Task: estimate the r2SCAN+rVV10 result for NiSnPoO (space group No. 129).
Answer: first-neighbor distance r(Sn–O) 2.18 Å and first-neighbor distance r(Ni–Po) 2.53 Å

Task: estimate the r2SCAN result for Ni3Pt3Ga2 (space group No. 47).
Answer: number of 3d electrons per nickel atom in filled states 8.8, normalized first moment of the occupied Ni 3d projected density of states about E_F -1.73 eV, number of 5d electrons per platinum atom in filled states 9.0, normalized first moment of the occupied Pt 5d projected density of states about E_F -3.76 eV, number of 4s electrons per gallium atom in filled states 1.3 and normalized first moment of the occupied Ga 4s projected density of states about E_F -7.26 eV

Task: estimate the r2SCAN result for Sr2NpN3 (space group Cmc21).
Answer: splitting between the top valence band and the next same-spin band 0.27 eV

Q: What does r2SCAN+rVV10 give for C14H10MnN6O4 (space group Cc)?
A: The average electron effective mass is 10.00 m_0.

Task: estimate the HSE06 result for DyMn2O5 (space group No. 55) (remark: 4f levels left out).
Answer: calculated E_g 3.08 eV
Experimentally, it has an optical gap of 1.57 eV (polycrystal, 298 K, Kubelka-Munk (F(R)E)^2 plot, called indirect by the source, UV-visible diffuse reflectance).

Q: What does r2SCAN give for Tl3In(AsO4)2 (space group No. 12)?
A: The magnitude of C_Q(As) is 33.5 MHz and the highest nuclear quadrupole resonance frequency of arsenic is 18.4 MHz.

Task: estimate the r2SCAN shifted to the HSE06 gap result for TlBrO4 (space group No. 62).
Answer: photon energy at which the direct absorption coefficient reaches 1 μm⁻¹ 4.94 eV, calculated absorption onset relative to the band gap 0.14 eV, photon energy at which the direct absorption coefficient reaches 10 μm⁻¹ 5.23 eV, coefficient of direct absorption for 589 nm light 0.00 per μm and maximum theoretical PV efficiency for a 0.5-micrometer-thick absorber (direct absorption only) 0.0 %

Task: estimate the r2SCAN result for Ni4Cu3Ge (space group No. 51).
Answer: electronic density of states at the Fermi level N(E_F) 0.47 per eV per atom

Q: What does r2SCAN give for Nb5Mo4Pd (space group No. 123)?
A: The mean atoms-in-molecules (AIM) basin volume for Nb is 15.0 Å³, the mean atoms-in-molecules (AIM) basin volume for Mo is 18.2 Å³ and the mean atoms-in-molecules (AIM) basin volume for Pd is 19.4 Å³.

Task: estimate the r2SCAN result for Hf6MnBi2 (space group No. 189).
Answer: number of 5d electrons per hafnium atom in filled states 3.1, normalized first moment of the occupied Hf 5d projected density of states about E_F -1.93 eV, number of 3d electrons per manganese atom in filled states 5.7, normalized first moment of the occupied Mn 3d projected density of states about E_F -2.52 eV, number of 6s electrons per bismuth atom in filled states 1.5 and normalized first moment of the occupied Bi 6s projected density of states about E_F -12.13 eV

Q: What does r2SCAN give for Cr5Te2Se6 (space group No. 12)?
A: The absolute value of the spin moment μ_S at the Te site (SOC included) is 0.22 μ_B, the absolute value of the spin moment μ_S at the Se site (SOC included) is 0.17 μ_B and the net μ_spin (SOC) is 14.32 μB per formula unit.

Task: estimate the r2SCAN result for Hf2NiB2 (space group No. 65).
Answer: worst-axis resistivity scaling figure of merit ρ_0 × λ 43.3 ×10⁻¹⁶ Ω m²